First-principles data

Q: What does r²SCAN ΔSCF on r²SCAN+rVV10 geometries give for a surface W atom (bonded to H and 10 W; level with the adsorbate-free surface's top heavy atom; one of 2 alike) beside reacted HexSH (split into C6H13S (on W) and H (on W)) on adsorbate-free W (110) facet (coverage = 0.88/nm2) (remark: its lab check passed, but had no case like this; other products may be lower)?
A: The W 4f7/2 BE (vs. E<sub>F</sub>, one-point calibration to experiment) is 31.20 eV, the ΔE<sub>B</sub>(W 4f7/2) relative to the substrate line is -0.20 eV, the ΔBE_initial(W 4f7/2) vs. substrate peak is -0.06 eV and the W 4f7/2 XPS shift due to final-state effects, measured from the substrate's own peak is -0.14 eV.